formula  symmetry  theory  calculated band gap [eV]  measured
LiTlPo  R-3m  r2SCAN+rVV10  0.91  -
Al1 In1 Se2  I4̄m2  r2SCAN  1.12  -
Cu1 Se2 Y1  P2₁/c  r2SCAN+D4  1.22  -
Mg1 P4 Zn1  P2₁/c  r2SCAN+rVV10  1.08  -
As1 Cd1 Cs1 S3  Ama2  HSE06  3.33  -
Au1 La1 O3  Ama2  HSE06  3.57  -
Ce1 Ga2  P6/mmm  r2SCAN  0.00  band gap 0 eV (AlB2 type, a metal, no gap)
LaLuSe3  Cmcm  GW (G0W0@r2SCAN)  1.65  -
Bi2 Cs1 I1 O3  R3m  HSE06  3.59  -
Ca1 F6 Li2 Sr1  P2₁/m  HSE06  10.10  -
rubidium fluoroborate (RbBF₄)  F4̄3m  HSE06  9.34  -
Ca5 Mg1 Sn3  Imm2  HSE06  1.01  -
O6 Sr2 V1 W1  I4/m  HSE06  1.19  -
Ni1 Pd1 Pt2 S4  Cmmm  r2SCAN+rVV10  0.10  -
Ba3 Fe2 O9 Ru1  P3̄m1  r2SCAN  0.40  -
Sc3Zr2TiSi4  P-4n2  PBE  0.00  -